Calculated properties

[HISS] SrV₃O₈ (110) surface (#12), 4.7-Å-thick slab: valence band maximum below the vacuum level = 9.0 eV
[r²SCAN] CsZnBr₃ (110) surface (#12), 7.7-Å-thick slab: valence band maximum below the vacuum level = 6.6 eV
[r²SCAN] MgSiPAs, film, in (010) orientation,, ~8 Å slab cut parallel to {110} of the tetragonal parent structure, with Bi occupying the outermost As sites: valence band maximum below the vacuum level = 5.0 eV
[MGGAC] Cs2PtF4Cl2 (I4/mmm), (100) surface, 3.5 Å film: valence band maximum below the vacuum level = 7.2 eV